Calculations on Zr substituting for Nb (site 1 of 2) in NbIr in Pmma (1 in 12) with MACE-MPA-0 (machine-learned potential) yield a substitutional energy of -0.31 eV.